Computed values

We ran DFT-LDA on the (001) surface of Fe4Co (I4/mmm) (7.0 Å film) and found that its total magnetic moment per atom is 2.47 μB/atom.
When a thin (111)-oriented layer of Fe (~8 Å thick, outermost Fe replaced by Ag) is calculated with DFT-LDA, the total magnetic moment per atom is 2.09 μB/atom.
When a two-dimensional (2D) nanosheet of CrPS4 (C2/m) (1-layer slab) is calculated with rev-vdW-DF2, the total magnetic moment per atom is 0.50 μB/atom.
We ran WC on a (111) slab of Co (Fm-3m) (film thickness 16.1 Å) and found that its total magnetic moment per atom is 1.64 μB/atom.